MgRh₅ intermetallic (space group P-62m)
functional: MACE-MPA-0 (machine-learned potential)
bulk modulus: 192 GPa

Mg2B (space group P-3m1)
functional: HSE06
bulk modulus: 69 GPa

LaInGaAl2 (space group Cmcm)
functional: HSE12s
bulk modulus: 68 GPa

Na₂AlGaS₄ (sodium aluminum gallium sulfide) (space group I-42m)
functional: SevenNet-l3i5+D3(BJ) (machine-learned potential)
bulk modulus: 39 GPa

LiAlS2 (space group P-3m1)
functional: PET-MAD-S 1.6 (machine-learned potential)
bulk modulus: 66 GPa

Cu₂STe (space group P-4m2)
functional: PET-OMat-S (machine-learned potential)
bulk modulus: 71 GPa

BaZnGa₃ intermetallic (space group I-4m2)
functional: PBEsol
bulk modulus: 55 GPa

Rh₃Al₅ intermetallic (space group P-6m2)
functional: HSE06
bulk modulus: 130 GPa

ScZrIr₂ intermetallic (space group P4/mmm)
functional: PBEsol
bulk modulus: 186 GPa

TiRhCu₂ intermetallic (space group I4/mmm)
functional: PET-OMAD-S (machine-learned potential)
bulk modulus: 176 GPa

ScTaAl4 (space group F-43m)
functional: vdW-DF-cx
bulk modulus: 122 GPa

Y₃Ag₂In intermetallic (space group P4/mmm)
functional: PET-OMAD-S (machine-learned potential)
bulk modulus: 65 GPa

Ta₆CN₅ (space group R32)
functional: PET-OMat-S (machine-learned potential)
bulk modulus: 334 GPa

LaNiSiN (space group P4/nmm)
functional: PBEsol
bulk modulus: 151 GPa

Hf₄SnPN₂ (space group P-6m2)
functional: MACE-MPA-0 (machine-learned potential)
bulk modulus: 154 GPa

La₃Al intermetallic (space group Pm-3m)
functional: r2SCAN
bulk modulus: 39 GPa

CdHg₄Se₄Te (space group Imm2)
functional: Stillinger-Weber (force field)
bulk modulus: 49 GPa

LaZrNi₄Ga₂ intermetallic (space group P-6m2)
functional: MACE-MPA-0 (machine-learned potential)
bulk modulus: 99 GPa

Ba₂STe (space group R-3m)
functional: PET-OMAD-S (machine-learned potential)
bulk modulus: 37 GPa

Ir₂Cd₃ intermetallic (space group P-3m1)
functional: PBEsol
bulk modulus: 133 GPa

WV₃C₄ (tungsten vanadium carbide) (space group P-6m2)
functional: PET-OMAD-S (machine-learned potential)
bulk modulus: 302 GPa

B₆Ge (space group R-3m)
functional: HSE06
bulk modulus: 170 GPa

WIrO₄ (tungsten iridium oxide) (space group Cmmm)
functional: PBEsol
bulk modulus: 292 GPa

CaO (calcium oxide)
functional: PBEsol
bulk modulus: 116 GPa
experimental value: bulk modulus = 111 GPa (300 K)

Rh₃In₄ intermetallic (space group Cmmm)
functional: PBEsol
bulk modulus: 143 GPa

ZrWC (zirconium tungsten carbide) (space group P-62m)
functional: PET-OMat-S (machine-learned potential)
bulk modulus: 230 GPa

KRb₃BeP₂ (potassium rubidium beryllium phosphide) (space group R3m)
functional: PBEsol
bulk modulus: 17 GPa

HfTi2Zr6Ag3 (space group Cmmm)
functional: PBEsol
bulk modulus: 112 GPa

CaMgTl2Br6 (space group R-3)
functional: r2SCAN
bulk modulus: 24 GPa

BaCu₂TiTe₃Se (space group P1)
functional: PET-OMat-S (machine-learned potential)
bulk modulus: 27 GPa

CrCoNi₂ intermetallic (space group P4/mmm)
functional: PBEsol
remark: doubtful
bulk modulus: 230 GPa

V₄CrFe₃ intermetallic (space group C2)
functional: MACE-MPA-0 (machine-learned potential)
bulk modulus: 185 GPa